First-principles data

trigonal AlAsIn₂P₂ in P3m1, #156; LAK; hole mass (harmonic mean over directions): 0.269 m_e
ilmenite NiTiO3 in R-3; PBEsol0 (remark: not the ground state); largest spin moment on one atom: 1.703 μB; vs measured: ordered moment = 2.3 μB (for Ni, neutron diffraction)
Cu2GeS3 in Cm, Imm2 order; PBEsol; energy relative to the Cc order: 0.798 meV/atom
rhombohedral CeFN in R3̄m, #166, +3.6% shear deformation between [11̄00] and [0001]; HSE06; computed band gap: 2.19 eV
tetragonal Pb₄S₅Zn in I4, #79; HSE06; volume: 25.0 Å³/atom
Pb2H3Cl in P-3m1; PBEsol; lowest optical phonon at the zone centre (negative if imaginary): -515.7 cm⁻¹; reflectance at 589 nm: 41.45 %; refractive index at 589 nm: 3.848; extinction coefficient at 589 nm: 1.669; refractive index at 193 nm: 1.024; extinction coefficient at 193 nm: 2.140
rhombohedral BrI₆Rb in R3̄m, #166; HSE06 (remark: doubtful); median energy of the optical transitions: 3.748 eV
orthorhombic K₂PdSe₂ in Cmc2₁, #36; PBEsol; elastic Debye temperature: 184.1 K
tetragonal AsBrCa₃Cl₂ in P4/mmm, #123, constrained to the Ca₃PBrCl₂ lattice; r2SCANh; computed smallest direct gap: 2.572 eV
monoclinic C₆H₆IP in P2₁/m, #11, uniaxial [010] strain of -1.6%; r2SCAN+D3(BJ); energy relative to the unstrained cell: 0.170 meV/atom; uniaxial stress, positive in tension: -0.262 GPa
rhombohedral Pb₂Se₃ in R3̄m, #166; rVV10; density of states within about 0.2 eV of the Fermi level: 0.693 states/eV per atom
triclinic C₂₀H₁₀N₄S₂ in P1̄, #2; TPSSh; computed smallest direct gap: 1.371 eV
monoclinic GaMn₂Pd₈ in C2/m, #12; PBEsol (remark: not the ground state); density of states within about 0.4 eV of the Fermi level: 0.717 states/eV per atom; spin polarisation near the Fermi level: 10.89 %; largest spin moment on one atom: 3.800 μB
cubic ordered RbZn₀.₅Hg₀.₅F₃ in Fm3̄m, #225; HSE12; computed smallest direct gap: 4.328 eV
tetragonal CrCs₃O₈ in I4̄2m, #121; HSE06; largest spin moment on one atom: 1.480 μB; median energy of the optical transitions: 11.59 eV
rhombohedral CH₆BF₄N₃ in R3m, #160; HISS (remark: doubtful); hole mass (harmonic mean over directions): 3.946 m_e
cubic AsCu₃Se₄ in P4̄3m, #215, uniaxial [001] strain of -3%; LDA; density of states within about 0.2 eV of the Fermi level: 0.423 states/eV per atom
orthorhombic C₄H₁₀N₂O₄ in P2₁2₁2₁, #19; rVV10 (remark: without LO-TO splitting); highest zone-center phonon frequency: 3422 cm-1
rhombohedral Re₃S₄Te₄V in R3m, #160; MACE-MPA-0 (machine-learned potential); bulk modulus: 77 GPa
hexagonal GeMnSc in P6̄2m, #189; AM05; volume: 15.8 Å³/atom
tetragonal ordered Mg₀.₆Hg₀.₄Se in I4̄m2, #119, biaxially strained by +1.5% in the (001) plane; HSE06; computed smallest direct gap: 1.452 eV; energy relative to the unstrained cell: 1.964 meV/atom; mean in-plane stress, positive in tension: 0.653 GPa
tetragonal ordered Cs₀.₅K₀.₅CuC₂ in P4/mmm, #123; HSEsol; computed band gap: 3.00 eV
Co2NiCuAl4 in Pmm2; MACE-MPA-0 (machine-learned potential); volume: 12.0 Å³/atom
monoclinic Fe₃PdTe₈ in C2/m, #12; PBEsol; net magnetic moment: 0.19 μB/atom
tetragonal Co₄Ni₅ in I4/mmm, #139; r2SCAN; net magnetic moment: 1.20 μB/atom
trigonal Ag₃Co₆Ru in P3m1, #156; PBEsol+DMFT; largest lasting moment of a d shell in the paramagnet: 1.033 μB; largest instantaneous moment of a d shell: 1.693 μB; mass enhancement of the quasiparticles: 2.447
U2Rh2Ga in P4/mbm; PBEsol; bulk modulus: 149 GPa
B5N3As2 in Cm, -2% biaxial strain in the (001) plane; PBEsol; density of states within about 0.2 eV of the Fermi level: 0.083 states/eV per atom; energy relative to the unstrained cell: 9.181 meV/atom; mean in-plane stress, positive in tension: -8.197 GPa
monoclinic Ag₂CdSe₃SiTe in Cm, #8; r2SCAN-L (remark: doubtful: it includes the strain energy of another functional's geometry); formation energy: -0.34 eV/atom
Fe-langasite Fe₃NbO₁₄Si₂Sr₃, two-up, one-down spin sequence; HSE06; net magnetic moment: 0.22 μB/atom
8H-zinc sulfide, biaxially strained by +2.4% in the (112̄0) plane; HSE06; strain normal to the (11-20) plane: -1.671 %
rhombohedral Li₇O₆Ta in R3, #146, +1.5% shear deformation between [0001] and [112̄0]; PBEsol; median energy of the optical transitions: 8.466 eV; energy relative to the unstrained cell: 0.477 meV/atom; shear stress: 1.165 GPa